Relaxed structures from a DFT study of these cases:
- C on N's site with added H near the interface of SiO2 on the polar faces of GaN
- C on N's site near the interface of SiO2 on the polar faces of GaN

They can include metastable forms and reference structures, such as a clean host or a free molecule. Learned potentials proposed many of the starting structures, and made any amorphous part.

A periodic cell (CGa79H6N74O73Si33, charge +2, net moment 1 μB), relaxed in r2SCAN:
266
Lattice="11.4786 0 0 -0.4415 11.4701 0 0.483 -0.349 25.1699" pbc="T T T"
N 2.322 8.852 0.414
N 8.492 7.229 0.522
N 4.607 11.13 0.594
N 9.411 4.203 0.703
N 3.262 5.737 0.724
N 0.152 6.481 0.701
N 5.424 8.034 0.676
N 1.893 0.458 0.842
N 1.036 3.468 0.848
N 6.301 4.962 0.781
N 10.723 9.572 0.829
N 7.731 10.375 0.843
N 10.323 1.193 0.899
N 7.212 1.956 0.87
N 4.131 2.733 0.913
Ga 4.08 9.368 1.22
Ga 3.724 0.897 1.337
Ga 8.082 5.467 1.317
Ga 1.904 7.07 1.262
Ga 10.296 7.745 1.254
Ga 7.216 8.575 1.332
Ga 1.043 10.088 1.325
Ga 6.772 0.142 1.381
Ga 8.996 2.445 1.433
Ga 2.784 3.995 1.443
Ga 11.16 4.747 1.367
Ga 5.01 6.25 1.415
Ga 0.572 1.707 1.5
Ga 5.898 3.221 1.477
Ga 9.467 10.898 1.499
N 1.922 7.055 3.246
N 10.281 7.786 3.238
N 4.107 9.331 3.215
N 6.764 0.141 3.337
N 3.693 0.908 3.316
N 11.176 4.733 3.318
N 8.091 5.513 3.276
N 5.004 6.276 3.335
N 7.202 8.553 3.277
N 1.042 10.078 3.282
N 0.597 1.685 3.419
N 8.968 2.447 3.382
N 5.885 3.214 3.401
N 2.79 3.986 3.369
N 9.432 10.854 3.42
Ga 0.143 6.532 3.907
Ga 8.534 7.29 3.927
Ga 5.43 8.071 3.937
Ga 2.366 8.824 3.935
Ga 10.761 9.552 3.948
Ga 1.929 0.387 3.964
Ga 10.303 1.179 4.026
Ga 7.202 1.922 4.001
Ga 4.109 2.691 3.999
Ga 1.022 3.478 3.999
Ga 9.408 4.244 3.957
Ga 6.338 5.008 3.976
Ga 3.231 5.779 3.96
Ga 7.647 10.335 3.971
Ga 4.556 11.096 3.955
N 1.91 0.388 5.92
N 7.184 1.929 5.942
N 1.017 3.465 5.932
N 9.401 4.242 5.897
N 6.325 5.011 5.925
N 3.247 5.767 5.906
N 0.143 6.526 5.883
N 8.527 7.306 5.877
N 5.439 8.056 5.906
N 2.364 8.832 5.897
N 10.763 9.566 5.904
N 7.645 10.335 5.927
N 4.556 11.097 5.92
N 10.299 1.169 5.974
N 4.099 2.702 5.952
Ga 8.951 2.458 6.535
Ga 11.167 4.734 6.531
Ga 1.922 7.043 6.512
Ga 10.288 7.8 6.532
Ga 9.426 10.825 6.546
Ga 6.763 0.139 6.567
Ga 3.666 0.9 6.559
Ga 0.609 1.675 6.571
Ga 5.875 3.229 6.567
Ga 2.767 3.997 6.564
Ga 8.102 5.532 6.555
Ga 5.004 6.275 6.582
Ga 7.2 8.557 6.564
Ga 4.124 9.319 6.577
Ga 1.031 10.087 6.579
N 1.934 7.043 8.442
N 6.765 0.139 8.528
N 3.649 0.899 8.511
N 0.615 1.665 8.53
N 8.925 2.435 8.469
N 5.846 3.228 8.518
N 2.721 4.008 8.509
N 11.149 4.707 8.481
C 8.008 5.489 8.544
N 10.267 7.796 8.492
N 7.192 8.567 8.537
N 9.44 10.803 8.499
N 4.992 6.27 8.553
N 4.133 9.313 8.551
N 1.023 10.088 8.559
Ga 10.288 1.157 9.033
Ga 0.165 6.516 9.017
Ga 4.047 2.717 9.087
Ga 4.547 11.127 9.141
Ga 1.917 0.392 9.246
Ga 7.163 1.944 9.153
Ga 0.99 3.444 9.214
Ga 9.41 4.166 9.167
Ga 3.207 5.766 9.201
Ga 8.52 7.353 9.235
Ga 5.456 8.028 9.227
Ga 2.344 8.793 9.156
Ga 10.76 9.547 9.228
Ga 7.681 10.359 9.184
Ga 6.226 4.97 9.334
N 10.23 1.179 10.905
N 0.228 6.518 10.878
N 3.985 2.752 10.966
N 7.12 1.952 11.097
N 9.367 4.192 11.092
N 3.227 5.761 11.12
N 2.377 8.793 11.101
N 7.74 10.361 11.125
N 4.532 11.148 11.119
N 0.898 3.424 11.23
N 8.513 7.271 11.186
N 5.482 8.046 11.241
N 1.926 0.403 11.296
N 6.196 4.94 11.312
N 10.788 9.481 11.255
Ga 4.127 9.341 11.511
Ga 11.116 4.847 11.638
Ga 6.794 0.154 11.72
Ga 0.428 1.562 11.739
Ga 8.913 2.398 11.696
Ga 10.359 7.588 11.707
Ga 9.535 10.9 11.705
Ga 3.745 1.04 11.771
Ga 5.71 3.101 11.78
Ga 2.722 3.994 11.817
Ga 8.009 5.443 11.791
Ga 1.897 7.002 11.807
Ga 7.256 8.618 11.909
Ga 1.095 10.03 11.927
Ga 4.904 6.27 12.004
O 10.619 6.06 13.068
O 10.956 0.326 13.198
O 4.871 2.022 13.226
H 2.737 3.931 13.34
H 1.674 6.92 13.312
O 8.917 1.967 13.449
O 6.198 11.277 13.45
O 8.176 5.315 13.572
O 7.415 8.92 13.693
O 1.451 9.749 13.664
O 4.809 6.393 13.814
Si 9.816 0.916 14.279
Si 9.597 5.58 14.265
Si 7.071 10.336 14.422
Si 4.95 2.411 14.837
O 8.496 11.102 14.758
O 6.048 3.625 14.879
O 10.14 4.231 14.938
O 3.147 8.073 14.924
Si 2.37 9.491 14.95
O 3.535 10.637 14.943
Si 3.927 6.674 15.144
O 2.821 5.476 15.312
O 9.623 6.816 15.304
O 3.501 2.9 15.353
O 10.576 1.672 15.482
O 0.975 3.498 15.671
O 6.087 10.213 15.713
O 5.43 1.179 15.753
Si 10.889 3.203 15.937
Si 2.483 4.021 15.934
O 7.365 5.825 16.042
Si 4.724 11.059 15.972
Si 6.765 4.301 16.176
O 1.504 9.581 16.294
Si 8.505 6.933 16.458
O 4.779 6.784 16.556
O 7.893 3.279 16.706
O 8.147 8.506 16.655
O 10.452 9.855 16.839
O 5.607 4.434 17.308
O 10.343 3.365 17.468
O 2.594 4.133 17.52
Si 0.446 9.568 17.485
Si 8.976 9.64 17.483
O 4.206 10.773 17.478
O 8.058 10.96 17.672
Si 5.263 5.927 17.87
O 9.105 6.474 17.89
Si 8.816 3.195 18.048
O 0.489 8.134 18.258
O 0.853 10.744 18.536
O 6.593 6.416 18.707
O 8.582 1.806 18.821
Si 2.726 4.888 18.921
O 4.053 5.822 18.932
Si 4.838 -0.15 18.987
Si 7.967 0.323 18.975
O 9.334 9.186 19.007
O 6.371 0.335 19.116
O 8.346 4.348 19.096
Si 8.127 5.955 19.078
O 3.914 1.174 19.204
O 1.449 5.826 19.233
Si 0.965 7.326 19.579
Si 1.116 -0.142 20.036
O 2.869 3.669 19.957
O 4.004 10.114 20.03
O 1.508 1.426 20.143
Si 2.993 2.088 20.179
O 2.218 8.118 20.233
O 8.077 11.068 20.327
Si 9.361 10.095 20.355
O 8.589 6.584 20.491
O 10.635 11.075 20.503
O 11.212 7.184 20.642
Si 2.829 9.438 20.933
O 1.663 10.557 21.067
Si 9.753 7.377 21.29
O 9.392 8.946 21.482
O 3.721 2.056 21.627
O 5.49 0.083 22.292
O 3.228 9.004 22.471
Si 4.668 1.39 22.689
O 9.713 6.79 22.838
O 5.88 2.289 23.362
O 5.7 8.948 23.378
O 11.143 4.538 23.527
O 1.184 7.578 23.464
O 9.761 2.221 23.644
O 4.999 4.34 23.581
O 8.48 4.482 23.589
O 2.392 4.949 23.571
O 1.115 1.185 23.727
O 7.006 6.519 23.679
O 4.368 6.802 23.736
O 7.782 -0.245 23.808
O 8.252 8.626 23.846
Si 2.27 8.7 23.763
O 9.908 10.633 23.814
Ga 5.602 10.686 23.794
O 3.695 0.863 23.901
Ga 0.829 5.849 23.913
O 1.523 10.149 23.892
Ga 6.745 4.484 24.013
Si 8.596 7.065 23.959
Ga 10.848 0.878 24.091
Si 9.858 3.762 24.052
Si 3.822 5.314 24.113
Si 5.75 7.566 24.087
Si 8.443 10.168 24.243
Si 2.258 0.221 24.257
H 7.714 1.57 25.015
H 1.525 3.067 24.994
H 11.155 9.353 24.984
H 4.677 2.421 25.068

A periodic cell (CGa79H6N74O73Si33, charge +2, net moment 1 μB), relaxed in r2SCAN:
266
Lattice="11.4786 0 0 -0.4415 11.4701 0 0.483 -0.349 25.1699" pbc="T T T"
N 2.299 8.849 0.436
N 8.459 7.204 0.497
N 4.592 11.114 0.592
N 9.382 4.182 0.694
N 6.243 4.883 0.737
N 3.217 5.738 0.71
N 0.117 6.482 0.714
N 5.409 8.018 0.669
N 1.885 0.462 0.848
N 10.707 9.564 0.823
N 7.723 10.36 0.838
N 10.315 1.192 0.904
N 7.201 1.921 0.877
N 1.008 3.474 0.855
N 4.091 2.724 0.955
Ga 8.014 5.434 1.229
Ga 1.878 7.065 1.25
Ga 10.251 7.737 1.23
Ga 4.07 9.351 1.193
Ga 3.715 0.88 1.327
Ga 11.118 4.743 1.348
Ga 4.992 6.211 1.338
Ga 7.198 8.554 1.292
Ga 1.026 10.091 1.304
Ga 6.755 0.112 1.36
Ga 8.975 2.432 1.418
Ga 2.76 4.006 1.431
Ga 0.563 1.706 1.488
Ga 5.871 3.171 1.474
Ga 9.455 10.893 1.478
N 8.061 5.5 3.229
N 10.252 7.778 3.237
N 4.089 9.318 3.213
N 6.747 0.119 3.334
N 3.673 0.884 3.328
N 11.142 4.726 3.325
N 4.981 6.266 3.291
N 1.899 7.043 3.26
N 7.191 8.546 3.257
N 1.019 10.067 3.281
N 0.583 1.682 3.422
N 8.945 2.441 3.388
N 5.855 3.164 3.394
N 2.767 3.984 3.381
N 9.421 10.85 3.412
Ga 1.908 0.373 3.947
Ga 9.365 4.246 3.934
Ga 6.307 4.972 3.873
Ga 3.225 5.776 3.934
Ga 0.116 6.527 3.884
Ga 8.501 7.269 3.895
Ga 5.422 8.059 3.882
Ga 2.349 8.817 3.914
Ga 10.74 9.541 3.93
Ga 7.637 10.323 3.941
Ga 4.542 11.076 3.939
Ga 10.286 1.174 4.003
Ga 7.182 1.896 3.981
Ga 4.079 2.669 3.976
Ga 0.996 3.477 3.981
N 6.287 4.938 5.798
N 1.887 0.371 5.919
N 7.164 1.914 5.939
N 0.995 3.47 5.934
N 9.354 4.256 5.921
N 3.268 5.765 5.937
N 0.129 6.524 5.886
N 8.496 7.29 5.87
N 5.452 8.056 5.881
N 2.355 8.819 5.899
N 10.744 9.553 5.902
N 7.643 10.348 5.909
N 4.546 11.075 5.927
N 10.285 1.177 5.969
N 4.066 2.673 5.954
Ga 3.645 0.868 6.54
Ga 0.596 1.67 6.541
Ga 8.926 2.453 6.499
Ga 5.845 3.206 6.513
Ga 2.757 3.984 6.524
Ga 11.137 4.737 6.494
Ga 7.989 5.503 6.496
Ga 5.077 6.25 6.452
Ga 1.913 7.034 6.478
Ga 10.253 7.789 6.514
Ga 9.419 10.829 6.523
Ga 6.753 0.128 6.551
Ga 7.21 8.585 6.556
Ga 4.123 9.291 6.553
Ga 1.013 10.069 6.562
C 7.345 5.982 8.356
N 5.879 6.318 8.368
N 1.921 7.034 8.433
N 6.75 0.159 8.525
N 3.63 0.85 8.51
N 0.613 1.662 8.519
N 8.888 2.449 8.454
N 5.794 3.177 8.501
N 2.711 3.975 8.498
N 11.124 4.721 8.47
N 10.223 7.795 8.494
N 7.246 8.73 8.534
N 9.463 10.836 8.489
N 4.153 9.246 8.553
N 1.021 10.061 8.559
Ga 10.288 1.161 9.016
Ga 0.1 6.545 9.008
Ga 4.013 2.647 9.089
Ga 4.551 11.097 9.128
Ga 1.896 0.365 9.236
Ga 7.136 1.927 9.153
Ga 0.96 3.416 9.206
Ga 9.51 4.052 9.193
Ga 8.46 7.393 9.249
Ga 5.585 8.099 9.234
Ga 2.352 8.789 9.159
Ga 10.744 9.546 9.212
Ga 7.706 10.439 9.187
Ga 2.914 5.679 9.276
Ga 6.098 4.738 9.492
N 10.226 1.212 10.894
N 0.236 6.535 10.872
N 3.989 2.744 10.975
N 7.11 1.966 11.104
N 9.341 4.232 11.055
N 3.255 5.766 11.101
N 2.381 8.793 11.109
N 7.752 10.396 11.139
N 4.537 11.14 11.117
N 0.897 3.438 11.229
N 8.513 7.3 11.216
N 5.506 8.049 11.239
N 1.918 0.406 11.292
N 10.789 9.498 11.259
N 6.188 4.915 11.378
Ga 4.134 9.336 11.513
Ga 11.119 4.867 11.64
Ga 6.797 0.157 11.73
Ga 8.903 2.413 11.694
Ga 10.356 7.614 11.707
Ga 9.542 10.927 11.706
Ga 3.735 1.018 11.767
Ga 0.422 1.565 11.75
Ga 2.726 3.971 11.83
Ga 8.017 5.489 11.792
Ga 1.895 7.023 11.816
Ga 5.702 3.06 11.867
Ga 7.285 8.654 11.932
Ga 1.093 10.038 11.937
Ga 4.921 6.301 12.02
O 10.622 6.052 13.06
O 10.973 0.372 13.189
O 4.85 2.013 13.251
H 2.765 4.017 13.348
H 1.72 6.845 13.316
O 8.944 2.02 13.449
O 6.64 -0.145 13.467
O 8.194 5.273 13.558
O 7.386 8.951 13.715
O 1.469 9.765 13.669
O 4.793 6.386 13.816
Si 9.829 0.954 14.28
Si 9.601 5.58 14.269
Si 7.068 10.377 14.438
O 8.51 11.132 14.729
Si 4.944 2.426 14.865
O 6.05 3.635 14.866
O 3.15 8.085 14.896
O 10.153 4.252 14.963
Si 2.386 9.51 14.964
O 3.556 10.65 14.956
Si 3.919 6.687 15.157
O 3.49 2.924 15.339
O 2.812 5.492 15.332
O 9.611 6.847 15.265
O 10.588 1.694 15.487
O 0.979 3.518 15.7
O 6.102 10.261 15.74
O 5.425 1.205 15.784
Si 10.895 3.221 15.966
Si 2.486 4.035 15.967
O 7.365 5.855 16.004
Si 4.725 11.083 16.011
Si 6.773 4.33 16.162
O 1.535 9.591 16.313
Si 8.509 6.96 16.441
O 4.775 6.81 16.555
O 7.902 3.312 16.697
O 8.184 8.537 16.653
O 10.5 9.877 16.85
O 5.607 4.461 17.283
O 10.339 3.372 17.488
O 2.636 4.115 17.542
Si 0.488 9.602 17.523
Si 9.025 9.659 17.496
O 4.197 10.798 17.503
O 8.115 10.985 17.673
Si 5.263 5.946 17.871
O 9.112 6.468 17.856
Si 8.804 3.213 18.057
O 0.526 8.169 18.295
O 0.898 10.801 18.548
O 6.604 6.445 18.675
O 8.559 1.826 18.821
O 4.064 5.825 18.936
Si 4.864 -0.173 19.035
Si 8.001 0.321 18.987
Si 2.746 4.874 18.951
O 9.38 9.204 19.015
O 6.41 0.275 19.12
O 8.335 4.372 19.095
Si 8.133 5.982 19.062
O 1.454 5.808 19.207
O 3.983 1.166 19.292
Si 0.99 7.309 19.595
O 2.899 3.666 19.987
O 4.025 10.052 20.016
Si 1.185 -0.13 20.079
O 2.266 8.054 20.244
O 1.634 1.41 20.297
Si 3.115 2.103 20.304
O 8.136 11.083 20.333
Si 9.423 10.113 20.368
O 8.597 6.636 20.452
O 10.685 11.11 20.504
O 11.23 7.152 20.647
Si 2.866 9.383 20.944
O 1.678 10.474 21.07
Si 9.769 7.376 21.292
O 9.465 8.958 21.485
O 3.946 2.192 21.686
O 5.366 0.042 22.304
O 3.245 8.94 22.472
Si 4.837 1.468 22.798
O 9.67 6.75 22.813
O 5.735 8.951 23.382
O 4.92 4.463 23.498
O 11.068 4.575 23.536
O 1.119 7.638 23.506
O 6.047 2.229 23.58
O 9.769 2.214 23.618
O 8.369 4.416 23.635
O 2.323 5.027 23.556
O 6.974 6.551 23.64
O 1.128 1.194 23.735
Ga 5.609 10.691 23.743
O 7.794 -0.252 23.798
O 4.272 6.905 23.792
O 8.314 8.626 23.833
Si 2.283 8.696 23.769
O 9.923 10.641 23.828
O 3.715 0.995 23.949
Ga 6.606 3.998 23.939
Ga 0.761 5.889 23.906
Si 8.53 7.039 23.921
O 1.619 10.187 23.885
Si 9.795 3.756 24.032
Ga 10.862 0.886 24.085
Si 3.774 5.375 24.073
Si 5.735 7.552 24.061
Si 2.312 0.267 24.25
Si 8.452 10.163 24.23
H 7.667 1.532 25.019
H 1.505 3.073 25
H 11.138 9.34 24.975
H 4.635 2.402 25.107

A periodic cell (CGa79H6N74O73Si33, charge +3), relaxed in r2SCAN:
266
Lattice="11.4786 0 0 -0.4415 11.4701 0 0.483 -0.349 25.1699" pbc="T T T"
N 2.304 8.859 0.434
N 8.459 7.217 0.509
N 4.594 11.125 0.607
N 9.381 4.195 0.703
N 6.249 4.897 0.743
N 3.224 5.744 0.716
N 0.118 6.493 0.708
N 5.409 8.024 0.682
N 1.89 0.472 0.848
N 10.709 9.574 0.829
N 7.72 10.368 0.849
N 10.314 1.197 0.91
N 7.194 1.936 0.895
N 1.01 3.479 0.851
N 4.105 2.731 0.957
Ga 10.253 7.747 1.24
Ga 4.071 9.357 1.213
Ga 3.717 0.891 1.348
Ga 11.125 4.753 1.347
Ga 8.017 5.45 1.255
Ga 1.879 7.076 1.254
Ga 7.197 8.561 1.315
Ga 1.029 10.099 1.313
Ga 6.758 0.123 1.386
Ga 8.975 2.443 1.422
Ga 2.762 4.008 1.433
Ga 4.996 6.221 1.365
Ga 0.566 1.714 1.494
Ga 5.876 3.198 1.51
Ga 9.453 10.897 1.493
N 10.259 7.784 3.241
N 4.094 9.324 3.223
N 6.752 0.126 3.35
N 3.68 0.897 3.334
N 11.154 4.734 3.319
N 8.062 5.502 3.253
N 4.988 6.263 3.313
N 1.902 7.054 3.251
N 7.19 8.544 3.277
N 1.026 10.078 3.284
N 0.584 1.685 3.424
N 8.954 2.441 3.387
N 5.868 3.194 3.431
N 2.77 3.985 3.373
N 9.42 10.852 3.423
Ga 9.382 4.247 3.938
Ga 3.219 5.778 3.944
Ga 0.126 6.534 3.896
Ga 8.514 7.272 3.918
Ga 5.418 8.056 3.919
Ga 2.352 8.823 3.928
Ga 10.748 9.548 3.943
Ga 1.915 0.382 3.963
Ga 10.291 1.174 4.022
Ga 7.19 1.904 4.003
Ga 4.085 2.683 3.998
Ga 1.004 3.482 3.99
Ga 6.317 5 3.963
Ga 7.638 10.319 3.968
Ga 4.545 11.084 3.959
N 1.896 0.385 5.925
N 7.175 1.916 5.949
N 1.001 3.465 5.936
N 9.384 4.238 5.896
N 6.3 4.996 5.913
N 3.231 5.763 5.904
N 0.132 6.526 5.885
N 8.516 7.284 5.883
N 5.431 8.047 5.902
N 2.354 8.829 5.901
N 10.754 9.563 5.904
N 7.639 10.322 5.931
N 4.547 11.089 5.93
N 10.289 1.166 5.976
N 4.076 2.692 5.956
Ga 8.938 2.453 6.533
Ga 11.15 4.738 6.521
Ga 1.912 7.043 6.503
Ga 10.273 7.8 6.535
Ga 9.415 10.82 6.546
Ga 6.756 0.125 6.57
Ga 3.653 0.89 6.56
Ga 0.597 1.672 6.57
Ga 5.856 3.217 6.558
Ga 2.757 3.994 6.556
Ga 8.062 5.51 6.579
Ga 4.993 6.269 6.57
Ga 7.195 8.543 6.569
Ga 4.119 9.31 6.575
Ga 1.02 10.085 6.58
N 1.94 7.042 8.448
N 6.769 0.125 8.532
N 3.642 0.884 8.516
N 0.61 1.667 8.533
N 8.92 2.447 8.468
N 5.817 3.195 8.507
N 2.714 4.002 8.514
N 11.151 4.714 8.482
N 4.987 6.258 8.546
N 10.292 7.823 8.498
N 7.208 8.554 8.541
N 9.441 10.808 8.501
C 8.006 5.524 8.558
N 4.141 9.302 8.555
N 1.03 10.094 8.564
Ga 10.282 1.16 9.034
Ga 0.164 6.527 9.005
Ga 7.157 1.935 9.144
Ga 4.045 2.697 9.079
Ga 4.551 11.119 9.142
Ga 0.985 3.44 9.214
Ga 9.402 4.187 9.156
Ga 3.217 5.758 9.183
Ga 8.553 7.287 9.225
Ga 5.477 8.012 9.223
Ga 2.351 8.799 9.15
Ga 10.767 9.554 9.229
Ga 7.687 10.339 9.186
Ga 1.915 0.391 9.254
Ga 6.265 4.936 9.273
N 10.228 1.186 10.904
N 0.229 6.527 10.878
N 3.977 2.751 10.964
N 7.12 1.95 11.088
N 9.373 4.196 11.077
N 3.223 5.757 11.127
N 2.382 8.801 11.106
N 7.744 10.362 11.13
N 4.535 11.147 11.121
N 0.894 3.427 11.239
N 8.526 7.281 11.205
N 5.491 8.041 11.237
N 1.927 0.41 11.301
N 6.204 4.932 11.284
N 10.796 9.492 11.262
Ga 4.142 9.34 11.516
Ga 11.113 4.854 11.643
Ga 6.796 0.155 11.724
Ga 8.906 2.404 11.693
Ga 10.353 7.608 11.716
Ga 9.533 10.906 11.709
Ga 3.749 1.038 11.78
Ga 0.42 1.556 11.759
Ga 5.715 3.106 11.771
Ga 2.723 3.987 11.797
Ga 8.007 5.458 11.779
Ga 1.901 7.018 11.762
Ga 7.27 8.616 11.915
Ga 1.094 10.044 11.94
Ga 4.933 6.266 11.985
O 10.652 6.057 13.072
O 10.972 0.351 13.193
O 4.881 2.025 13.214
H 2.733 3.94 13.333
H 1.679 6.929 13.293
O 8.921 1.974 13.444
O 6.202 11.278 13.454
O 8.202 5.292 13.553
O 7.393 8.917 13.701
O 1.45 9.764 13.675
O 4.821 6.374 13.795
Si 9.822 0.927 14.279
Si 9.611 5.575 14.264
Si 7.077 10.339 14.431
O 8.514 11.096 14.729
Si 4.964 2.414 14.829
O 6.058 3.63 14.867
O 10.16 4.234 14.94
O 3.126 8.046 14.851
O 3.563 10.609 14.948
Si 2.379 9.487 14.953
Si 3.924 6.66 15.113
O 2.807 5.46 15.245
O 3.503 2.9 15.32
O 9.628 6.828 15.278
O 10.572 1.676 15.488
O 5.429 1.181 15.744
O 0.982 3.481 15.682
O 6.107 10.23 15.732
Si 2.486 4.012 15.921
Si 10.892 3.203 15.951
O 7.365 5.851 16.012
Si 4.734 11.061 15.99
Si 6.778 4.321 16.161
O 1.546 9.55 16.315
Si 8.515 6.951 16.442
O 4.75 6.779 16.532
O 8.189 8.531 16.643
O 7.908 3.305 16.695
O 10.505 9.867 16.849
O 5.614 4.451 17.287
O 10.347 3.372 17.477
O 2.638 4.177 17.492
Si 0.49 9.584 17.517
Si 9.025 9.652 17.488
O 4.21 10.785 17.489
O 8.118 10.98 17.668
Si 5.269 5.939 17.858
O 9.114 6.474 17.864
Si 8.814 3.212 18.051
O 0.521 8.158 18.304
O 0.909 10.783 18.54
O 6.602 6.445 18.67
O 8.572 1.824 18.819
Si 2.748 4.89 18.922
O 4.067 5.839 18.927
Si 4.874 -0.176 19.013
Si 8.008 0.322 18.978
O 9.375 9.195 19.009
O 6.414 0.282 19.116
O 8.34 4.369 19.091
Si 8.133 5.978 19.061
O 1.458 5.81 19.226
O 3.98 1.157 19.264
Si 0.986 7.309 19.605
O 2.908 3.656 19.93
O 4.036 10.066 20.025
Si 1.179 -0.135 20.061
O 1.615 1.413 20.256
Si 3.098 2.095 20.253
O 2.259 8.065 20.259
O 8.135 11.083 20.329
Si 9.417 10.106 20.358
O 8.593 6.625 20.461
O 10.687 11.095 20.499
O 11.23 7.152 20.663
Si 2.865 9.398 20.939
O 1.689 10.501 21.07
Si 9.762 7.376 21.292
O 9.452 8.958 21.485
O 3.908 2.173 21.657
O 5.436 0.085 22.315
O 3.252 8.973 22.479
Si 4.803 1.488 22.776
O 9.673 6.764 22.827
O 5.717 8.965 23.403
O 6.004 2.281 23.549
O 4.926 4.467 23.497
O 11.079 4.571 23.542
O 1.138 7.637 23.495
O 9.758 2.219 23.642
O 8.382 4.428 23.624
O 2.327 5.021 23.566
O 1.127 1.207 23.742
O 6.976 6.552 23.655
O 7.784 -0.235 23.814
O 4.287 6.897 23.783
O 8.292 8.638 23.839
Si 2.284 8.71 23.77
O 9.916 10.649 23.839
Ga 5.6 10.7 23.791
O 3.718 0.97 23.926
Ga 0.763 5.895 23.898
Si 8.534 7.054 23.931
O 1.598 10.191 23.889
Si 9.799 3.766 24.04
Ga 6.627 4.066 23.951
Ga 10.861 0.892 24.081
Si 3.771 5.38 24.088
Si 5.74 7.56 24.076
Si 8.443 10.172 24.243
Si 2.303 0.267 24.252
H 7.664 1.549 25.038
H 1.502 3.079 24.996
H 11.137 9.352 24.982
H 4.665 2.409 25.111
